Calculated properties

| Compound | Space group | System | Method | Remark | Result |
|---|---|---|---|---|---|
| the gas-phase dissociation Zr(NH2)2(NMe2)⁺ → Zr(NH2)(NMe2)⁺ + NH2 | - | - | ωB97M-V//ωB97X-D3(BJ) | not checked against measurements | reaction energy for dissociation at 0 K 4.65 eV |
| bare W(110) | - | reaction MoO2Cl2 → MoOCl2* + O* at a full inhibitor layer of acetic acid (bound by AcOH → C2H3O2* + ½ H2; 7.4 per nm²), 1.48 nm² cell, gas at 10 Pa | transition-state theory on optB88-vdW//r2SCAN+rVV10 | not checked against measurements; from a constrained structure, not a true saddle; the adsorbed precursor is ionized, so this holds only at about one per cell; the inhibitors move aside, over an unknown barrier; the top may be a constrained point on the way into the layer; with estimated vibrations | common logarithm of the forward reaction rate coefficient (per second, from the adsorbed state) at 400 °C -6.8 |
| gas-phase dissociative ionization e⁻ + Bi(vinyl) → Bi + C2H3⁺ + 2 e⁻ | - | - | CCSD(T)//ωB97X-D3(BJ) | not checked against measurements | reaction threshold energy from thermochemistry at 0 K 10.65 eV |
| Mg-doped polar orthorhombic HfO2 (Pca2₁) with Mg on 3.12% of cation sites and charge-compensating vacancies on 1.56% of O sites | - | (111) film at +3% biaxial strain, one quasi-random Hf31MgO63 cell, uniform polarization reversal with oxygen crossing the cation planes, through Pbcm | DFT-LDA | not checked against measurements | ferroelectric switching barrier 172.3 meV per formula unit; total energy change on polarization reversal with the dopant configuration frozen -2.6 meV per formula unit; half the switched polarization along c 72.3 μC cm⁻² |
| α-phase In2Se3 monolayer | - | at +4% biaxial strain, relaxed from a polar start, fourfold metal below and sixfold above | r2SCAN+rVV10 | not checked against measurements | valence band edge relative to the vacuum level above the top surface (at 0.41 of the distance from Γ to M) -6.880 eV; CBM at Γ vs. vacuum (top surface) -5.878 eV |
| unsupported 4-cation-layer (001) slab cleaved from ferroelectric o-ZrO2 (Pca21) | - | polar axis c, with 1 × (F⁻ added on the positive face and O replaced by F on the negative face) per 27 Å² cell | HSE06 on r2SCAN+rVV10 geometries | not checked against measurements | γ_surf (mean of both faces, relative to the crystal and free HF and H2O at 0 K) 0.93 J m⁻²; energy with respect to the bulk monoclinic (P21/c) phase and isolated HF and H2O molecules at 0 K 448.4 meV per cation; total energy of the corresponding bulk phase relative to the bulk m-phase (P21/c) 62.7 meV per cation; E_vac(P+ face) − E_vac(P− face) -1.15 eV |
| amorphous InGaZnO_x (In/Ga/Zn molar ratio 2/1/2) | - | O atom (bonded to 1 In and 3 Zn; 3.57 Å from the defect) at interstitial H (charge -1; as H on metal; nearest metals Zn at 1.8 Å, In at 1.8 Å, Zn at 3.0 Å, Ga at 3.0 Å and In at 3.0 Å) | HSE06 on r2SCAN geometries | such values missed their lab check; a learned potential made the glass; usually not the lowest form at this charge; includes a lasting rearrangement of the glass | nuclear quadrupole coupling constant C_Q of ¹⁷O -2.23 MHz |
| anatase TiO2 (001) (bulk I41/amd, free-standing slab, 6 cation layers) | - | 2×2 cell, with 6 H2O taken up on each face per 57 Å² cell | r2SCAN+rVV10 | not checked against measurements; some molecules are loosely bound and turn easily; sensitive to the arrangement of H | cation layer 1 effective coordination number (layers numbered from the higher-vacuum-level side) 5.6; cation layer 2 effective coordination number (layers numbered from the higher-vacuum-level side) 5.9; cation layer 3 effective coordination number (layers numbered from the higher-vacuum-level side) 6.0; cation layer 4 effective coordination number (layers numbered from the higher-vacuum-level side) 6.0; cation layer 5 effective coordination number (layers numbered from the higher-vacuum-level side) 5.9; cation layer 6 effective coordination number (layers numbered from the higher-vacuum-level side) 5.6 |
| wurtzite ZnO | P63mc | C on the O site, charge -1, spin 1/2, about C1 symmetry, nucleus: Zn with 1 C at 1.97 Å and 3 O at 2.00 to 2.04 Å, 1.97 Å from the atom with the most spin | hybrid DFT (HSE06) | - | ⁶⁷Zn quadrupolar coupling constant C_Q -17.1 MHz; quadrupolar asymmetry parameter η_Q 0.85; Voronoi spin population of the atom 0.055 electrons; s-orbital spin population in the atom's PAW sphere 0.013 electrons; p-projected spin magnetization within the atom's PAW sphere 0.020 electrons; atomic d spin population ρ_d (PAW sphere) 0.019 electrons |
| 4H-SiC | - | Ge_i diffusion, path: the lowest for long-range travel within one plane, charge +2 | DD-r2SCAN | not checked against measurements | E_mig 2.14 eV |
| vitreous HfAl2O5 | - | reaction Hf-O + H2O → Hf-OH + H-O of one molecule with one Hf-O bond, at one 2.07 Å bond picked for a low transition state, with the attacked Hf bonded to 7 O, and the leaving O to 2 Al and 1 Hf at angles of 103° and 104° to the bond | transition-state theory on r2SCAN+rVV10 | not checked against measurements; a learned potential made the glass; other bonds change too; may be several orders of magnitude too high; the search is unsure in glasses with a metal; the attacked bond doesn't fully break; includes a lasting rearrangement of the glass; no tunnelling or back reaction | common logarithm of the rate per bond in s⁻¹ at sorption equilibrium with 1 bar of gas at 25 °C 5.2 |
| water-solvated [Ta(C6H6O7)(OH)3(H2O)] complex | - | distorted octahedral, singlet, ligand bound by 1 alcohol O and 1 carboxyl O, protonated at carboxyl O ×2; ligand, in any protonation state: citrate | B3LYP-D4/C-PCM with no outer waters | - | bond length from Ta to the ligand's alcohol O 1.996 Å; distance from the Ta center to the coordinated carboxyl oxygen 2.110 Å; minimum tantalum–oxygen bond length to an OH ligand 1.915 Å; longest Ta–OH bond length 1.920 Å; Ta–OH₂ distance 2.255 Å |
| the reaction HCN* → CN* + H* on N-terminated ε-TaN(10-11) | - | - | rev-vdW-DF2 | this method missed its lab check | reaction barrier measured from the adsorbed reactant 1.05 eV; energy of the activated complex relative to the reactant in the gas phase -2.25 eV |
| alpha-quartz SiO2 | P3221 | complex formed by a Na interstitial and B on the Si site, charge 0, atom: O with 1 B at 1.51 Å, 1 Si at 1.60 Å and 1 Na at 2.20 Å, 1.5 Å from the defect | HSE06 ΔSCF on r2SCAN geometries | such values missed their lab check | ΔBE(O 1s) vs. defect-free bulk -0.88 eV |
| amorphous In-Ga-Zn oxide (In:Ga:Zn = 2:1:3) | - | O atom (bonded to 1 In and 3 Zn; 2.72 Å from the defect) at an O vacancy (charge 0; the missing O was bonded to 2 In and 2 Zn; nearest metals Zn at 1.6 Å, In at 1.7 Å, In at 2.4 Å, Zn at 2.4 Å and Zn at 3.7 Å) | LAK on r2SCAN geometries | such values missed their lab check; a learned potential made the glass | nuclear quadrupole coupling constant C_Q of ¹⁷O -2.09 MHz |
| Al(CH3) adlayer on Al-terminated Al3Ti(110) | - | 1.4 nm² cell | RPBE//rev-vdW-DF2 | not checked against measurements; at best metastable in rev-vdW-DF2 | average formation energy per adsorbate with respect to solid Al, CH4 gas and H2 gas, 12.1 adsorbates/nm² 1.28 eV; average formation energy per adsorbate with respect to solid Al, CH4 gas and H2 gas, 12.9 adsorbates/nm² 1.42 eV |